With one-shot HSE06 on r²SCAN+rVV10 orbitals and geometries, we obtain for a free-standing (011) film of 8 cation layers cut from antipolar orthorhombic (Pbca) ZrO2 (indexed on a 10.1 × 5.3 × 5.1 Å cell, with 6 H2O taken up on each face per 74 Å² cell) (remark: the same calculation in r2SCAN+rVV10 missed its lab check) a surface energy σ (mean of both faces, relative to the crystal and free H2O at 0 K) of -0.1 J/m^2 and a ΔE per adsorbed H₂O with respect to the clean film (negative when adsorption is favored) of -1.284 eV.
With r²SCAN-D4//ωB97X-D3(BJ), we obtain for dissociative ionization of gaseous HOF into OH + F⁺ + 2 e⁻ by electron impact (remark: not checked against measurements) a 0 K thermochemical threshold energy of 19.52 eV.
With r²SCAN+rVV10, we obtain for Cl-covered Mo(110) at a coverage of 7.2 Cl atoms/nm², starting from the clean surface (cell area 0.84 nm²) a total number of ruptured back bonds in the cell of 0.0.
Calculations on a surface W atom (bonded to 10 W; level with the surface's top heavy atom; one of 16 alike) of pristine W(110) with r²SCAN ΔSCF on r²SCAN+rVV10 geometries (remark: its lab check passed, but had no case like this) yield a W 4f7/2 core-level binding energy relative to EF (calibrated against one experimental peak) of 31.16 eV, a ΔBE(W 4f7/2) vs. the substrate peak of -0.23 eV, a W 4f7/2 BE shift from the substrate line (initial-state part only) of -0.07 eV and a final-state contribution to the W 4f7/2 core-level shift relative to the substrate peak of -0.16 eV.
Calculations on the gas-phase ion-pair formation e⁻ + SiMeBr3 → SiMeBr2⁺ + Br⁻ + e⁻ with ωB97M-V//ωB97X-D3(BJ) (remark: not checked against measurements) yield a 0 K thermochemical threshold energy of 7.77 eV.
Calculations on V_O near the Si₄O₅N₂/Si(001) interface (site in the amorphous Si₄O₅N₂ film, 1.5 Å off interface 1, CN = 2 (Si)) with DFT-r2SCAN (remark: one site in one model; shallow levels aren't counted) yield a stable charge q for EV ≤ EF ≤ EC of Si of 0.00 e.
Calculations on an O atom (bonded to 2 In and 2 Zn; 3.52 Å from the defect) at interstitial H (charge -1; as H on metal; nearest metals In at 2.0 Å, In at 2.0 Å, Zn at 2.8 Å, In at 2.9 Å and In at 3.8 Å) in amorphous In-Zn oxide (In:Zn = 1:1) with DFT-r2SCAN (remark: such values missed their lab check; a learned potential made the glass; usually not the lowest form at this charge) yield a C_Q(¹⁷O) of -1.62 MHz and an electric field gradient asymmetry parameter of 0.88.
With scalar-relativistic ωB97M-V, we obtain for an isolated neutral P–Ga atom pair (lowest state identified, atoms colliding head-on, vs. initial relative kinetic energy) (remark: not checked against measurements) a minimum approach distance at an energy of 1000 eV of 0.4843 Å and a minimum approach distance at an energy of 3000 eV of 0.3221 Å.